Computed values

Within PBEsol on HSE06 geometries, Cl on the O site adjacent to C on the O site in m-ZrO₂ (charge 0, spin 1/2, on the O site with 4 Zr at a mean 2.21 Å and the O site with 3 Zr at a mean 2.09 Å, about C1 symmetry, nucleus: Cl with 3 Zr at 2.43 to 2.58 Å, 1 C at 2.49 Å and 3 O at 2.67 to 2.78 Å, part of the defect, 2.49 Å from the atom with the most spin) (remark: this charge is never the stable one; the isotropic part lacks core polarization; in a test radical the isotropic part was over 25% off the all-electron value) is found to have an isotropic part of the ³⁵Cl hyperfine interaction of 62.0 MHz and an anisotropic ³⁵Cl hyperfine parameter b (A∥ = a + 2b) of 17.8 MHz.
Within HISS + one-dimensional multiphonon theory with HSE06 coupling, an interstitial H atom adjacent to Mg on the Hf site in baddeleyite-type HfO₂ (N↑ − N↓ equivalent to 1 μB at q = 0 and 0 μB at q = -1) (remark: one charge is never the lowest (negative U); the host also self-traps holes; from an extrapolated curve; near or past the s-wave limit, so it only shows fast capture; such values missed their lab check badly, and real capture can be far faster) is found to have a hole capture cross section by direct multiphonon emission at 300 K for the defect in charge state -1 of 3.5e-13 cm².
Within RPBE//r2SCAN+rVV10, the etch step (*O)2Si(OH)2 + HF(g) + NH3(g) → (*O)2SiF(OH) + H2O(g) + NH3(g) (HF replacing OH, with NH3 as the proton's relay) on α-quartz SiO₂(0001) with 9.7 Q2 silanols (OH groups) per nm² (cell area 1.44 nm²) (remark: r2SCAN+rVV10 missed its lab check on barriers; a barrierless path may exist; a higher saddle may lie on the way; the saddle covers only a later part of the step; the saddle may be that of another motion) is found to have an intrinsic activation energy (relative to the adsorbed reactant) of 0.88 eV, a relative energy of the transition state, with the separated reactants as zero of 0.16 eV and a largest cumulative energy rise from any state to a later one on the reaction and desorption pathway of 0.88 eV.
AlCl on the Al/Rh-terminated (110) surface of RhAl at an initial Al(CH₃) coverage of 5.9 nm⁻² (A = 1.01 nm²) was studied in rev-vdW-DF2, where its smallest bond length between Al of the adsorbate and Rh of the surface equals 2.40 angstrom, its d_min(Al_ads-Al_surf) equals 2.76 angstrom and its Al–Cl bond length in the adsorbate equals 2.18 angstrom.
Ru on Al's site in alpha-Al2O3 [R-3c] (charge 0, spin 1/2, about C3 symmetry) was studied in r2SCAN on HSE06 geometries, where its total aluminum spin population equals 0.01 electrons, its total oxygen spin population equals 0.18 electrons and its total ruthenium spin population equals 0.81 electrons.
Within ωB97M-V//r2SCAN+rVV10, the reaction H(g) + NH2* → NH* + H2(g) (abstraction by a radical) at a surface Si atom on otherwise H-covered 4H-SiC(0001) (a neighbouring Si bears H, 0.98 nm² cell) (remark: not checked against measurements) is found to have an adsorption energy before reaction, E(adsorbed) − E(separated) of 0.04 eV, a pre-desorption reaction energy, from separated reactants to adsorbed products of 0.41 eV and a product desorption energy of 0.05 eV.
Within DFT-PBEsol, Ga on Ge's site next to interstitial O in diamond-cubic Ge [Fd-3m] (at the measured lattice, charge -1, C1 but nearly Cs symmetry, local vibrational mode: the highest of 2, an asymmetric Ge-O-Ge stretch) is found to have a harmonic wavenumber for a supercell of 64 lattice sites with single-k-point sampling of 771 cm^-1.
Within G0W0@ωB97X-D3(BJ)//ωB97X-D3(BJ), gaseous SnH(NH2)3 (name: triamidohydridotin) is found to have a negative of the energy of occupied level 1 relative to vacuum, counted from the highest, degenerate levels grouped of 9.3 eV.